Computed values

Compound	Symmetry	Case	measured	Theory	Theoretical band gap [eV]
CNVW3	Imm2, orthorhombic	-	-	HSE12s	0.00
LuNbO4	I41/amd, tetragonal	under an applied pressure of 6 GPa	-	optB88-vdW	3.90
CGaNb2	R3m, rhombohedral	-	-	LAK	0.00
Ge5C	P21	+4.5% uniaxial strain along [010], other dimensions held	-	WC	0.00
BaMoO4	I41/amd, tetragonal	-	BaMoO4 (scheelite, I41/a): optical gap 4.3 eV (powder, solid-state synthesis at 900 C, crystallite size 154 nm, UV-Vis absorption)	DFT-HSE06	5.44
Al2S2Te	I41md, tetragonal	-	-	DFT-HSE06	3.56
In5PBi2Sb2	R3m	-	-	HSE12s	0.00
CsScSe2	C2/c, monoclinic	-	-	evGW@r2SCAN	4.95
CdHgS2	P-4m2	2 + 2 superlattice	-	HISS	1.59
Ta4CN	C2/m	-	-	GAM	0.00
HgPb6Se3Te4	R3m, rhombohedral	-	-	DFT-HSE06	0.74
AlAu2InS2Se2	C2, monoclinic	-1% equibiaxial strain in (010)	-	LMBJ	2.11